Simulation summary

Ca2 Cu6 P5 (I4/mmm) / r²SCAN / plasma energy 3.1 eV / root mean square Fermi speed 0.55 ×10⁶ m/s / coupling weighted logarithmic mean phonon energy 10 meV / coupling weighted root mean square phonon energy 17 meV / lambda times mean square phonon energy 150 meV² / phonon energy below which half of lambda lies 7.9 meV
Ag2 Cr2 S6 Sb1 (C2/m), T = 600 K / r²SCAN / median free path (heat carriers) 11 nm / median speed (heat carriers) 2.7 km/s / median lifetime (heat carriers) 4.3 ps
Ge1 Na2 O4 Zn1 (Pc) / r²SCAN / largest longitudinal e 0.95 C/m² / largest longitudinal d 16.9 pC/N / largest shear d 26.0 pC/N / size of hydrostatic d 3.9 pC/N / largest longitudinal g 206 mV m/N / largest thickness coupling k2 12.3 %
Pb6 Se5 (C2/m) / HSE06 + SOC / undoped conductivity over relaxation time (third, 300 K) 33 ×10¹⁸ per Ω m s / undoped conductivity over relaxation time (third, 600 K) 39 ×10¹⁸ per Ω m s / undoped conductivity over relaxation time (third, 900 K) 45 ×10¹⁸ per Ω m s